{"compound": "amorphous In-Ga-Zn-O (In:Ga:Zn = 1:1:2)", "system": "O atom (bonded to 1 In, 1 Ga and 2 Zn; 2.93 Å from the defect) at an O vacancy with one H 2.1 Å away (charge -1; as H on metal; the missing O was bonded to 2 Ga and 1 Zn; the metals nearest to the vacant site are Ga at 1.4 Å, Ga at 1.4 Å, Zn at 2.1 Å, In at 3.1 Å and Zn at 3.1 Å)", "method": "r²SCAN", "remark": "such values missed their lab check; a learned potential made the glass; metals trap two of the electrons, and in HSE06 such forms are almost never as stable as charge +1; the sign means little, as η is near 1", "oxygen-17 quadrupolar coupling C_Q [MHz]": 2.05, "electric field gradient asymmetry parameter": 0.91}
{"compound": "a (111) superlattice of rock-salt MgO and CaO", "system": "2 and 2 cation planes in turn, stress-free, space group R-3m", "method": "GGA-PBEsol", "remark": "not checked against measurements", "lowest optical phonon frequency at q = 0 (32-atom cell, no non-analytic correction) [cm^-1]": 147, "maximum optical phonon frequency at Γ (32-atom cell, LO–TO splitting neglected) [cm^-1]": 593}
{"compound": "zinc blende GeSi", "system": "phosphorus-vacancy pair (P_Si–V_Si), chemically ordered alloy, total spin moment of 1 μ_B in the 0 charge state and 2 μ_B in the -1 charge state", "method": "DD-r²SCAN", "remark": "the spin is unsure; the same atoms are lower as another defect; from an extrapolated curve; such barriers missed their lab check, and real ones can be far lower", "classical hole capture barrier at charge -1 from the configuration coordinate diagram [eV]": 0.57}
{"compound": "the reactant complex of the gas-phase protolysis MoO2(NH2)Cl + NH3 → MoO2(NH2)2 + HCl", "system": "singlet", "method": "ωB97M-V//ωB97X-D3(BJ)", "remark": "not checked against measurements", "enthalpy change from the free reactants at 298 K [kJ mol⁻¹]": -53.3}
{"compound": "decomposition of surface-bound SiH2I2 to surface-bound SiH2I and I on Si-terminated CoSi2(111) bearing a Cp precoverage of 4.0 per nm²", "system": "1.49 nm² surface supercell", "method": "harmonic transition-state theory on r²SCAN+rVV10//rev-vdW-DF2", "remark": "the same calculation in rev-vdW-DF2 missed its lab check on clean surfaces' barriers; the layer has a lower arrangement that the search missed; a lower path may have been missed; no saddle, and the path may rise further", "log10 k_fwd (s⁻¹) at 200 °C": -1.0, "log10 k_fwd (s⁻¹) at 300 °C": 1.4, "log10 k_fwd (s⁻¹) at 400 °C": 3.1, "log10(sr) at 300 °C, with sr the reactive sticking coefficient without blocking by the layer": -10.6}
{"compound": "alpha-aluminium oxide", "space_group": "R-3c", "system": "substitutional tin on the aluminum site, total spin moment of 0 μB in the +1 charge state and 1 μB in the 0 charge state", "method": "r²SCAN", "remark": "one charge is never the lowest (negative U); such values missed their lab check", "E(q = +1, Req of q = 0) − E(q = +1, Req of q = +1) [eV]": 1.75, "S (q = +1, from the q = 0 geometry)": 35, "effective phonon energy ħΩ in charge state +1, along the +1/0 configuration coordinate [meV]": 43, "E(q = 0, Req of q = +1) − E(q = 0, Req of q = 0) [eV]": 1.71, "S (q = 0, from the q = +1 geometry)": 34, "effective phonon energy ħΩ in charge state 0, along the +1/0 configuration coordinate [meV]": 43}
{"compound": "wurtzite gallium(III) nitride", "system": "iron-oxygen pair (Fe_Ga–O_N), lowest formation energy configuration for each q", "method": "HSE", "remark": "not checked against measurements", "algebraically smallest eigenvalue of Pij, the elastic dipole tensor, in the 0 charge state (positive if the crystal expands) [eV]": 2.3, "intermediate eigenvalue of the elastic dipole tensor in charge state 0 (positive for lattice expansion) [eV]": 3.9, "highest principal component of the elastic dipole tensor, P_max (charge state 0, positive for expansion of the host) [eV]": 4.1}
{"compound": "beta-gallia", "system": "substitutional gadolinium on the gallium site, charge-neutral defects at octahedral gallium sites, mean over crystal directions", "method": "r²SCAN + T-matrix and Boltzmann transport", "remark": "this method missed its lab check", "threshold defect concentration (10% decrease in lattice thermal conductivity κ_lat, 300 K) [per cm³]": 1.8e+19, "threshold defect concentration (50% decrease in lattice thermal conductivity κ_lat, 300 K) [per cm³]": 4.1e+20}